Computed values

With HSE06, we obtain for tetragonal AlCu4La5 (P4/mmm) a ΔEf of -0.21 eV per atom.

With PBEsol, we obtain for LiCu2SbSe4 (I-42m) a ΔEf of -0.34 eV per atom.

Calculations on cubic Au2CuSn (Fm-3m) (external pressure of 2 GPa) with PBEsol yield a lowest Γ-point phonon frequency excluding acoustic modes (imaginary reported as negative) of 84.08 cm⁻¹.

As measured, unstrained TiO2 (anatase, I41/amd) has a refractive index of 2.55 (powder). Calculations on anatase titanium(IV) oxide (uniaxial strain ∥ [100]: -0.5%) with HSE06 yield an absorption edge at α = 10 μm⁻¹ of 4.231 eV, an index of refraction at 589 nm of 2.264, an imaginary part of the refractive index at 589 nm of 0.000, an index of refraction at 193 nm of 2.227 and an imaginary part of the refractive index at 193 nm of 1.113.

Calculations on orthorhombic AlNi6Ti5 (Immm) (in the Ti5Ru6Al lattice) with r2SCAN yield an incompressibility of 115 GPa.

With PBEsol, we obtain for orthorhombic AlGaN5Sc3 (Imm2) (remark: without LO-TO splitting) a highest-frequency Γ mode without LO–TO splitting of 702 cm⁻¹.

With r2SCAN, we obtain for tetragonal Ba4O12TiZr3 (P4/mmm) (remark: doubtful) an orientationally averaged effective hole mass (harmonic average) of 1.477 m₀.

With B3LYP, we obtain for monoclinic Ge3S8Sr2 (C2/m) a calculated bandgap of 1.82 eV.

Calculations on FeBi2F8 (C2/m) (+1.5% biaxial strain in the (001) plane) with r²SCAN+rVV10 yield a largest atomic spin magnetic moment of 3.529 Bohr magnetons, an elastic strain energy of 2.176 meV per atom and an average of the two in-plane principal stresses (tension taken as positive) of 1.601 GPa.

With PBEsol, we obtain for rhombohedral B2CuGeO6 (R-3) (in the CdB2GeO6 lattice) a magnetic moment of 0.10 μ_B/atom.

With PBEsol, we obtain for trigonal Ba3Fe2O9Ru (P-3m1) a magnetic moment of 0.65 μ_B/atom.

Calculations on tetragonal N2OZr2 (I4/mmm) with DSH yield a calculated bandgap of 3.32 eV.

Calculations on trigonal Bi2LaLi2Na (P-3m1) with r2SCAN yield a calculated minimum vertical band gap of 1.184 eV.

Calculations on orthorhombic CHf3In (Cmcm) with r2SCAN yield a density of electronic states g(E) within roughly 0.2 eV on either side of the Fermi level of 0.490 states/eV per atom.

Calculations on orthorhombic HfMoN3W (Imm2) with r2SCAN yield a density of electronic states g(E) within roughly 0.2 eV on either side of the Fermi level of 0.502 states/eV per atom.

Calculations on Pb7S3SeTe3 (R3m) (-3% biaxial strain in the (10-10) plane) with PBEsol yield a cell volume per atom of 28.2 A^3/atom.

Calculations on Cs2GeClBr3 (Immm) (-2% biaxial strain in the (001) plane) with r2SCAN yield a cell volume per atom of 36.4 A^3/atom.

Calculations on rhombohedral BiCl6In (R-3) with PET-OMat-S+D3(BJ) (machine-learned potential) yield a ΔEf of -1.31 eV per atom.

With PET-OMat-S (machine-learned potential), we obtain for tetragonal Mn2SmSn2 (I4/mmm) a ΔEf of -0.19 eV per atom.

With HSE06+BSE, we obtain for triclinic HKO3S (P-1) (in the KHSeO3 lattice) an Eb (lowest direct exciton) of 2.235 eV, an E_opt (first bright exciton) of 4.420 eV and a refractive index at 589 nm including excitonic effects of 1.696.

With PBEsol+D3(BJ), we obtain for NaP3O4Br2 (Amm2) a cell volume per atom of 13.8 A^3/atom.

Calculations on monoclinic Cl8Cs2Hg2Pd (C2/m) with HSE06 (remark: doubtful) yield an orientationally averaged effective hole mass (harmonic average) of 5.224 m₀.

Calculations on orthorhombic BiO5RbSr2 (Immm) with DD-RSH-CAM yield a calculated minimum vertical band gap of 4.417 eV.

Calculations on tetragonal AgFePd2 (P4/mmm) with PBEsol yield a magnetic moment of 0.88 μ_B/atom.

With G0W0+BSE, we obtain for triclinic C6H8B2O4 (P-1) (-1.2% biaxial strain parallel to (010)) an Eb (lowest direct exciton) of 1.488 eV, an E_opt (first bright exciton) of 4.401 eV and a refractive index at 589 nm including excitonic effects of 1.746.

With PET-OMat-S (machine-learned potential), we obtain for wolframite-type scandium orthotantalate a cell volume per atom of 12.0 A^3/atom.

Calculations on cubic AlFe7 (Fm-3m) with PBEsol+DMFT yield a calculated bandgap of 0.00 eV.

With BEEF-vdW, we obtain for HfZr4MoSi4 (P4/m) a ΔEf of -0.83 eV per atom.

With r2SCAN, we obtain for RuCoCuAl (P4mm) (+4.5% shear strain between [001] and [110]) a magnetic moment of 0.54 μ_B/atom.

Calculations on Ga4Al3P3Sb4 (R3m) (-0.8% biaxial strain in the (0001) plane) with PBEsol yield an elastic strain energy of 1.452 meV per atom and an average of the two in-plane principal stresses (tension taken as positive) of -1.110 GPa.

With HSE06, we obtain for monoclinic N6Zn (C2) (-3% biaxial strain parallel to (001)) (remark: doubtful) a me* of 1.31 m₀.

Calculations on rhombohedral magnesium scandium sulfide (MgSc2S4) (R-3m) with PET-OMat-S+D3(BJ) (machine-learned potential) yield an elastic stiffness c44 of 3.80 GPa and a Poisson's ratio (Voigt–Reuss–Hill average) of 0.425.